Computed values

monoclinic Sc2CoSi3 (Cm, monoclinic) | r2SCAN meta-GGA | resistivity times mean free path along worst axis: 22.8 ×10⁻¹⁶ Ω m²
Ca3ZrRh4 (P4/mmm) | r2SCAN meta-GGA | plasma frequency: 4.85 eV | rms Fermi velocity: 6.47 ×10⁵ m/s | resistivity times mean free path: 14.9 ×10⁻¹⁶ Ω m² | lowest plasma frequency: 4.80 eV | highest plasma frequency: 4.95 eV | resistivity times mean free path along best axis: 14.7 ×10⁻¹⁶ Ω m²
Fe(SO4)F (P-1) | r2SCAN+U | electron mass (along [011]): 8.2 m_e
rhombohedral Sc2BiTe (R3m, rhombohedral) | r2SCAN+rVV10 (remark: metallic, and in good metals electrons carry most of the heat) | bulk over shear modulus: 1.83 | longitudinal sound speed: 4.09 km/s | transverse sound speed: 2.30 km/s | mean sound speed: 2.56 km/s | Debye temperature: 256 K | minimum lattice thermal conductivity: 0.55 W/(m K)
Sr2MnZrO6 (Fm-3m) | r2SCAN+U | net moment: 0.00 μB/atom
cubic TlPt3O4 (Fm-3m, cubic) | r2SCAN meta-GGA | mean Bader basin volume (Tl): 20.8 Å³ | mean Bader basin volume (Pt): 18.2 Å³ | mean Bader basin volume (O): 9.5 Å³
orthorhombic Au5Bi (Cmmm, orthorhombic) | r2SCAN meta-GGA | plasma frequency: 5.95 eV | rms Fermi velocity: 9.02 ×10⁵ m/s | resistivity times mean free path: 13.3 ×10⁻¹⁶ Ω m² | lowest plasma frequency: 5.44 eV | highest plasma frequency: 6.47 eV | resistivity times mean free path along best axis: 11.2 ×10⁻¹⁶ Ω m²
monoclinic ordered AgTe0.5Se0.5 (Cm, monoclinic) | r2SCAN+rVV10 | density: 6.63 g/cm³
tetragonal SrPdAuIn2 (P4/nmm, tetragonal) | r2SCAN meta-GGA | states at the Fermi level: 0.45 per eV per atom
tetragonal Ti2PdCu2 (P4/nmm, tetragonal) | r2SCAN meta-GGA | interband ε2 (3 eV): 16 | interband ε2 (5 eV): 9.2
triclinic ordered Rb0.5Li0.5FeCl3 (P1, triclinic) | HSE06 hybrid DFT | calculated band gap: 3.67 eV
Sc2AuZn (Fm-3m) | r2SCAN meta-GGA | electrons per atom (filled shells, Sc 3d): 2.0 | band centre from the Fermi level (filled shells, Sc 3d): -2.08 eV | electrons per atom (filled shells, Au 5d): 9.5 | band centre from the Fermi level (filled shells, Au 5d): -5.28 eV | electrons per atom (filled shells, Zn 3d): 9.9 | band centre from the Fermi level (filled shells, Zn 3d): -7.43 eV